DFT results

| Formula | Space group | Theory | Largest spin moment on one atom [μB] |
|---|---|---|---|
| CuRhF8 | Imm2 | HSE | 0.992 |